Crystal & Space group & Case & Functional & Decohesion stress at 0.25 Å opening without atomic relaxation [GPa] & Decohesion stress at 0.45 Å opening without atomic relaxation [GPa] & Decohesion stress at 0.54 Å opening without atomic relaxation [GPa] & Decohesion stress at 0.65 Å opening without atomic relaxation [GPa] & Decohesion stress at 0.9 Å opening without atomic relaxation [GPa] & Decohesion stress at 1.4 Å opening without atomic relaxation [GPa] \\
\hline
elemental ruthenium & No. 194 & (0001) cleavage through a layer of substitutional Li on Ru sites, 3.95 Li per nm² or 1 per 4 primitive cells of the plane, neutral cell, cut between atomic planes 2.13 Å apart & r2SCAN meta-GGA & 27.6 & 33.4 & 34.0 & 33.3 & 29.7 & 19.0 \\